crystal, space group, functional, bulk modulus [GPa]
Sn₂GeO₆, "P4₂/mnm, #136", r²SCAN+rVV10, 227
LaY₇Pd₄₀Sn₈, "I4/mmm, #139", DFT (r2SCAN), 134
Hg₃OCl₄, "P2₁3, #198", r²SCAN+rVV10, 28
SrV₃O₉, "C222₁, #20", DFT (r2SCAN), 29
Mg2HgZn2Se5, Cm, r²SCAN+rVV10, 57
BaMg₄Si₃, "P4/mmm, #123", r²SCAN+rVV10, 56
Sr₃Ga₂O₆, "P2₁, #4", r²SCAN+rVV10, 74
Ba₁₆Mn₇GeO₃₂, "C2/m, #12", r²SCAN+U, 105
Sc3Sb2Se, P-3m1, DFT (r2SCAN), 74
Ce2FeIr3, R-3m, DFT (r2SCAN), 164
ScAsSe, "Pnma, #62", DFT (r2SCAN), 84
denningite-type CuMnTe₄O₁₀, -, r²SCAN+U, 54